Computed values

| formula | symmetry | case | method | result |
|---|---|---|---|---|
| Si3GeSn2 | P3m1 | under biaxial strain of -2.25% in the (0001) plane | DFT-PBEsol | density of states within about 0.2 eV of the Fermi level 0.053 states/eV per atom; energy relative to the unstrained cell 12.18 meV/atom; mean in-plane stress, positive in tension -3.558 GPa |
| ordered Zr0.5Hf0.5V2 | F-43m | - | GAM | density of states within about 0.2 eV of the Fermi level 2.776 states/eV per atom |
| ScAgAu | I4mm | - | DFT-PBEsol | density of states within about 0.2 eV of the Fermi level 0.366 states/eV per atom; mean Fermi velocity 5.433 10⁵ m/s; shear modulus (Hill average) 48.35 GPa; Young's modulus (Hill average) 128.1 GPa; elastic constant C11 147.8 GPa; elastic constant C12 118.1 GPa |
| SrAg2InGe | Imm2 | - | r2SCAN+SOC | density of states within about 0.2 eV of the Fermi level 0.375 states/eV per atom |
| Ba3LaO4 | I4/mmm | - | HSE12s+SOC | density of states within about 0.2 eV of the Fermi level 0.199 states/eV per atom |
| TiRuGa | Imma | - | DFT-HSE06 | density of states within about 0.2 eV of the Fermi level 0.821 states/eV per atom |
| HfZrZn2 | P4/mmm | - | DFT-HSE06 | density of states within about 0.2 eV of the Fermi level 0.202 states/eV per atom; mean Fermi velocity 3.985 10⁵ m/s; shear modulus (Hill average) 58.67 GPa; Young's modulus (Hill average) 150.4 GPa; Poisson's ratio (Hill average) 0.281; longitudinal speed of sound in a polycrystal 4.600 km/s |
| TaZr2MoP4 | Pmm2 | lattice fixed to that of TaNb2MoP4 | DFT-PBEsol | density of states within about 0.2 eV of the Fermi level 0.623 states/eV per atom |